{"compound": "Sc2Zn3Ge", "space_group": "Pmm2", "method": "DFT-r2SCAN", "calculated energy band gap [eV]": 0.00}
{"compound": "ZrRuSn", "space_group": "P4/nmm", "method": "DFT-r2SCAN", "Sn 5p electron count per atom (filled states)": 2.9, "occupied Sn 5p band center relative to the Fermi level [eV]": -2.92}
{"compound": "ScAgAl", "space_group": "P6_3/mmc", "method": "DFT-r2SCAN", "shortest Ag–Al bond length [Å]": 2.60, "shortest Sc–Ag bond length [Å]": 3.05}
{"compound": "CuFeRhO4", "space_group": "P4122", "method": "r2SCAN+U", "magnetic moment at the Cu site [μB]": -0.57, "magnetic moment at the Fe site [μB]": 3.97, "magnetic moment at the Rh site [μB]": -0.05}
{"compound": "NbRh3", "space_group": "P6_3/mmc", "method": "DFT-r2SCAN", "unscreened free-carrier plasma energy ħω_p [eV]": 5.39, "lowest unscreened intraband plasma energy over electric-field directions [eV]": 5.27, "energy of the lowest-lying plasmon [eV]": 10.23, "solar energy absorption of an opaque layer [%]": 38, "daylight transmission at 10 nm thickness [%]": 8, "width of the energy range where the principal components of Re ε differ in sign [eV]": 0.00}
{"compound": "RhCu2Zn3", "space_group": "Cmmm", "method": "DFT-r2SCAN", "product of resistivity and electron mean free path along the least favourable axis [×10⁻¹⁶ Ω m²]": 13.6}
{"compound": "Ba3Gd4O9", "space_group": "R3", "method": "DFT-r2SCAN", "average volume of barium atoms by Bader partitioning [Å3]": 26.0, "average volume of gadolinium atoms by Bader partitioning [Å3]": 15.1, "average volume of oxygen atoms by Bader partitioning [Å3]": 16.1}
{"compound": "SrIn2UBr8", "space_group": "P-1", "method": "r2SCAN+U", "VBM offset between the two spin channels [eV]": 0.01, "onset of opposite-spin states above the bottom of the conduction band [eV]": 0.99}
{"compound": "EuSn3I8", "space_group": "R-3m", "method": "r2SCAN+rVV10 shifted to the HSE06 gap", "static refractive index n(0)": 2.27, "electronic contribution to the dielectric constant": 5.15, "index of refraction n for 589 nm light": 2.39, "birefringence Δn at long wavelengths": 0.065, "birefringence at 589 nm": 0.091, "energy at which direct absorption first reaches 1 per micrometre [eV]": 2.63}
{"compound": "Cs4Rb2BiAs", "space_group": "P-6m2", "method": "r2SCAN+rVV10", "in-plane (ab) hole effective mass [m0]": 1.8, "mh* (∥ c) [m0]": 1.9}
{"compound": "BiMn2Se4", "space_group": "Cmcm", "method": "DFT-r2SCAN", "DOS at the Fermi level (SOC included) [per eV per atom]": 0.30}
{"compound": "Sr3Sn2O7", "space_group": "I4/mmm", "method": "DFT-r2SCAN", "Sn 5s electron count per atom (filled states)": 0.6, "occupied Sn 5s band centre relative to the VBM [eV]": -6.62, "Sn 5p electron count per atom (filled states)": 0.9, "occupied Sn 5p band centre relative to the VBM [eV]": -3.78, "O 2p electron count per atom (filled states)": 5.2, "occupied O 2p band centre relative to the VBM [eV]": -1.71}
{"compound": "SmBCO (Ba2SmCu3O7)", "method": "DFT-r2SCAN", "average volume of barium atoms by Bader partitioning [Å3]": 21.9, "average volume of samarium atoms by Bader partitioning [Å3]": 14.3, "average volume of copper atoms by Bader partitioning [Å3]": 10.5, "average volume of oxygen atoms by Bader partitioning [Å3]": 12.2}
{"compound": "AgNi(CO3)2", "space_group": "C2/c", "method": "DFT-HSE06", "calculated lowest direct bandgap [eV]": 1.83}
{"compound": "Sr3LaAg4", "space_group": "P4/mmm", "method": "DFT-r2SCAN", "N_4d(EF) of Sr in states/(eV·Sr atom)": 1.02, "N_5d(EF) of La in states/(eV·La atom)": 1.37, "N_4f(EF) of La in states/(eV·La atom)": 0.16, "N_4d(EF) of Ag in states/(eV·Ag atom)": 0.051}
{"compound": "Ca2Pd5Au4", "space_group": "Fmmm", "method": "DFT-r2SCAN", "width of the energy range where the principal components of Re ε differ in sign [eV]": 0.00, "avg. Im ε_inter for λ from 800 to 2500 nm": 30}